Within WC, TiRh [P4/mmm] is found to have a density of states N(E) averaged over approximately E$_F$ ± 0.2 eV of 1.288 states/eV per atom and a mean Fermi speed of 3.547 10⁵ m/s.

Within r2SCAN-L, Ga1 Pd2 Zr1 [P6$_3$/mmc] is found to have a density of states N(E) averaged over approximately E$_F$ ± 0.2 eV of 0.614 states/eV per atom.

Within DFT-LDA, PtGe [P63/mmc] is found to have a density of states N(E) averaged over approximately E$_F$ ± 0.2 eV of 0.428 states/eV per atom, a mean Fermi speed of 7.918 10⁵ m/s, a shear modulus (VRH average) of 37.46 GPa, a Young's modulus (Voigt–Reuss–Hill average) of 104.9 GPa, an elastic stiffness constant C$_{11}$ of 197.2 GPa and an elastic stiffness constant C$_{12}$ of 170.1 GPa.

Within SCAN, As5 B1 Ga3 In1 [R3m] (at 8 GPa) is found to have a density of states N(E) averaged over approximately E$_F$ ± 0.2 eV of 0.025 states/eV per atom.

Within DFT-LDA, I4 Li1 Ni1 [P2/m] is found to have a density of states N(E) averaged over approximately E$_F$ ± 0.2 eV of 0.749 states/eV per atom, a spin polarisation of the electronic states near the Fermi level of 10.36 % and a maximum atom-resolved spin moment of 0.514 μB.

C4 Cr1 Ti1 V2 [R3m] (-0.75% biaxial strain in the (0001) plane) was studied in DFT (PBEsol), where its density of states N(E) averaged over approximately E$_F$ ± 0.2 eV equals 0.468 states/eV per atom, its strain energy per atom equals 1.974 meV atom⁻¹ and its average in-plane stress (tensile positive) equals -4.917 GPa.

Bi2 Fe2 Ra1 [I4/mmm] was studied in HSE06 hybrid DFT, where its density of states N(E) averaged over approximately E$_F$ ± 0.2 eV equals 0.297 states/eV per atom, its spin polarisation of the electronic states near the Fermi level equals -13.77 % and its maximum atom-resolved spin moment equals 3.046 μB.

Co1 Cu2 Sn1 [F$\bar{4}$3m] was studied in DFT (PBEsol), where its density of states N(E) averaged over approximately E$_F$ ± 0.2 eV equals 0.683 states/eV per atom and its mean Fermi speed equals 4.719 10⁵ m/s.

Within r2SCAN+SOC, Bi1 La2 Te2 Y1 [Imm2] (+2.4% uniaxial strain along [001], other dimensions held) is found to have a density of states N(E) averaged over approximately E$_F$ ± 0.2 eV of 0.568 states/eV per atom.

Within r2SCAN meta-GGA, VRuCoAg [Pmmm] (remark: doubtful) is found to have a density of states N(E) averaged over approximately E$_F$ ± 0.2 eV of 0.577 states/eV per atom, a mean Fermi speed of 3.528 10⁵ m/s, a spin polarisation of the electronic states near the Fermi level of -81.57 %, a shear modulus (VRH average) of 82.62 GPa, a Young's modulus (Voigt–Reuss–Hill average) of 212.9 GPa and a maximum atom-resolved spin moment of 1.880 μB.

Ba3 Ga1 In2 Mg3 [P$\bar{6}$2m] was studied in r2SCAN meta-GGA, where its density of states N(E) averaged over approximately E$_F$ ± 0.2 eV equals 0.865 states/eV per atom.

Within DFT-LDA, Hg1 Rh1 Si2 [P4/nmm] is found to have a density of states N(E) averaged over approximately E$_F$ ± 0.2 eV of 0.295 states/eV per atom.